According to HSE06 on r2SCAN geometries, an In atom (with a share of the trapped electrons; neighbours O at 2.17, 2.26, 2.27 and 2.43 Å; nearest metal Zn at 2.80 Å; 1.64 Å from the defect) at an O vacancy (charge 0; the missing O was bonded to 1 In and 2 Zn; nearest metals Zn at 1.6 Å, In at 1.6 Å, Zn at 1.9 Å, Ga at 3.4 Å and Ga at 3.6 Å) in amorphous InGaZnO_x (In/Ga/Zn molar ratio 1/2/1) (remark: such values missed their lab check, which had only other elements; a learned potential made the glass) has a ¹¹⁵In NMR quadrupolar coupling parameter C_Q of -280 MHz and a η (EFG) of 0.82.
According to DFT (PBEsol), diffusion of Ti along the (11-21)[1-100] symmetric tilt GB in hcp Ru (remark: the same calculation in r2SCAN missed its lab check) has an energy of Ti in the substitutional position above its ground-state configuration there of 0.00 eV and an energy of substitutional Ti paired with an Ru-site vacancy, relative to the lowest-energy Ti state there of 1.92 eV.
At the RPBE//r2SCAN+rVV10 level, the etch step *OH + *OH → *O + H2O(g) (H2O forming from OH and a neighbouring OH; once the site has reacted with 2 HCl) on clean rutile GeO2(110) surface (lateral cell size: 1.07 nm²) (remark: not checked against measurements; a better way to the gas may need less; sensitive to the slab's thickness) shows a desorption energy of the gas-phase product of 0.83 eV.
At the LDA on r2SCAN+rVV10 geometries level, a free-standing (110) film of 6 cation layers cut from rutile (P42/mnm) SnO2 (2×1 cell, bare, doped with 2 Al for Sn and 1 O vacancy per 43 Å² cell, dopants in the middle layers) (remark: not checked against measurements) shows a solution energy (taking up corundum and giving off rutile SnO2) of 1.121 eV per Al and a vacuum-level step change abs(ΔE_vac(doped) − ΔE_vac(undoped)) of 0.08 eV.
At the hybrid DFT (HSE06) level, Hf on Si's site near the interface of monoclinic HfO2(001) on amorphous SiO2 (d = 6.3 Å from interface 2 into a-SiO2, local coordination 4 × O) (remark: one site in one model; shallow levels aren't counted) shows a stable charge across the gap of monoclinic HfO2 of 0.00 e.
According to DFT (r2SCAN), a Bi-for-B substitution in zincblende BP has a QTAIM charge of the Bi atom with the defect in the +2 charge state of 0.71 e, a QTAIM charge of the Bi atom with the defect in the +1 charge state of 0.69 e and a QTAIM charge of the Bi atom with the defect in the 0 charge state of 0.72 e.
At the rev-vdW-DF2 level, an ordered monolayer of the amine C8H19N (R-NH2 → RNH2*, R = octyl) on bare CoSi2(111), ending in a Si-Co-Si trilayer (molecules packed at 5.47 per nm², 2 to a cell) (remark: this kind of calculation missed its lab check; such tilts were far too large; not every molecule is bonded to the surface) shows an average inclination of the tails to the substrate normal of 35.5 deg.
According to G0W0@ωB97X-D3(BJ)//ωB97X-D3(BJ), gaseous In(SiMe3)Cl2 (name: dichloro(trimethylsilyl)indium) (remark: not checked against measurements) has an E_B of occupied level 8 (numbered from the HOMO, degenerate levels grouped) of 14.5 eV, an E_B of occupied level 9 (numbered from the HOMO, degenerate levels grouped) of 15.0 eV, an E_B of occupied level 10 (numbered from the HOMO, degenerate levels grouped) of 15.3 eV, an E_B of occupied level 11 (numbered from the HOMO, degenerate levels grouped) of 16.5 eV, an E_B of occupied level 12 (numbered from the HOMO, degenerate levels grouped) of 22.7 eV and an E_B of occupied level 13 (numbered from the HOMO, degenerate levels grouped) of 23.2 eV.